DFT results

* SrPd4Si2(001) surface (P42/mnm), film 7.5 angstroms in thickness: PBEsol specific surface energy 1.52 J m-2
* Zr6NbRh5 (Immm): r2SCAN DOS within ~0.4 eV of EF 0.725 states/eV per atom
* SnSi7GeC (Cm): mBEEF DOS within ~0.4 eV of EF 0.080 states/eV per atom
* TaPt2S3Se3 (P3m1), neutral interstitial oxygen (O_i), 36-atom simulation cell: optB88-vdW DOS within ~0.4 eV of EF 0.178 states/eV per atom
* KFeO3 (R-3m): PET-OMat-S (machine-learned potential) bulk modulus B 43 GPa
* WCuAl(0001) surface (P3112), film 8.5 angstroms in thickness: LDA DOS within ~0.2 eV of EF 0.705 states/eV per atom
* Hf18BiSi11 (Amm2): r2SCAN DOS within ~0.4 eV of EF 0.585 states/eV per atom
* Fe5B2Si (I4/mcm), beryllium dopant on a silicon site (Be_Si), 1 in every 4 substituted: r2SCAN DOS within ~0.4 eV of EF 0.489 states/eV per atom, DOS spin polarization near EF -34.40 %, net spin magnetization integrated over the cell 45.43 μB, highest spin magnetic moment among all atomic sites 2.589 μB